Simulation summary

LuN (Fm-3m), (001) surface, 14.3 Å film
functional: HSE06
computed energy band gap: 1.17 eV
lab value: bulk LuN (rock-salt, Fm-3m): band gap 1.55 eV

InBNP (R3m, No. 160), (11$\bar{2}$0) face, film 10.2 angstroms in thickness
functional: PBEsol
computed energy band gap: 0.23 eV

CaGa$_{2}$Si$_{2}$ (I4/mmm, No. 139)
functional: PBE
computed energy band gap: 0.00 eV

6R-TaS$_{2}$, two-dimensional (2D) nanosheet, thickness of 4 layers
functional: optB88-vdW
computed energy band gap: 0.00 eV

Ta3CrTe8, sheet
functional: r²SCAN
remark: not the ground state
computed energy band gap: 0.00 eV

Na$_{3}$OBr antiperovskite
functional: LDA
computed energy band gap: 1.85 eV

zircon-type HfSiO$_{4}$, (110) face, film 9.3 angstroms in thickness
functional: HSE06@PBE
computed energy band gap: 6.32 eV
lab value: bulk HfSiO4 (amorphous): band gap 6.0 eV

PdNiSi$_{2}$ (P2$_{1}$/m, No. 11), (010) face, film 8.4 angstroms in thickness
functional: r²SCAN
computed energy band gap: 0.00 eV